compound; space group; theory; result
rhombohedral BaIr6In12; #166; r2SCAN; "minimum Ir–In interatomic distance 2.69 angstrom; minimum Ba–In interatomic distance 3.64 angstrom"
hexagonal In; #194; r2SCAN; "width of the hyperbolic frequency range 0.00 eV; mean interband ε″ (800–2500 nm) 77"